DFT results

[r2SCAN+rVV10 with HSE06 band edges] h-boron nitride [P63/mmc], Fe incorporated on the B sublattice (Fe_B) (remark: such peaks were too low in GaN; this method missed its lab check on levels): photoluminescence peak energy for radiative recombination of a valence-band hole with the defect in charge state -1 = 3.34 eV
[r2SCAN with HSE06 band edges] alpha-trisilicon tetranitride, Re incorporated on the Si sublattice (Re_Si), 6c site, 4-fold coordinated by nitrogen, average site–N distance 1.74 Å (remark: such peaks were too low in GaN): free-to-bound emission peak (radiative electron capture, initial q = +1) = 2.93 eV
[r2SCAN with HSE06 band edges] YAG (Y3Al5O12) [Ia-3d], Si on Y's site (remark: a charge may not be stable; such peaks were too low in GaN; this method missed its lab check on levels): photoluminescence peak energy for radiative recombination of a valence-band hole with the defect in charge state 0 = 2.34 eV
[r2SCAN with HSE06 band edges + a polaron self-interaction correction] tetragonal PbTiO3 [P4mm], P on Ti's site (remark: a charge may not be stable; such peaks were too low in GaN; this method missed its lab check on levels): photoluminescence peak energy for radiative recombination of a valence-band hole with the defect in charge state 0 = 2.11 eV
[r2SCAN with HSE06 band edges] cubic boron monoarsenide [F-43m], Fe incorporated on the B sublattice (Fe_B) (remark: such peaks were too low in GaN; this method missed its lab check on levels): photoluminescence peak energy for radiative recombination of a valence-band hole with the defect in charge state -1 = 0.99 eV
[r2SCAN with HSE06 band edges + a polaron self-interaction correction] HfZrO4 [P-1], Mg on Hf's site, an ordered alloy (remark: a charge may not be stable; such peaks were too low in GaN): free-to-bound emission peak (radiative electron capture, initial q = -1) = 2.95 eV
[r2SCAN with HSE06 band edges] alpha-aluminum(III) oxide [R-3c], Rh incorporated on the Al sublattice (Rh_Al) (remark: such peaks were too low in GaN): photoluminescence peak energy for radiative recombination of a valence-band hole with the defect in charge state -1 = 4.09 eV
[r2SCAN with HSE06 band edges] cubic calcium difluoride, Ru in an interstitial position (Ru_i) (remark: a lower state may be missing; an unsure finite-size correction; such peaks were too low in GaN): free-to-bound emission peak (radiative electron capture, initial q = +2) = 3.29 eV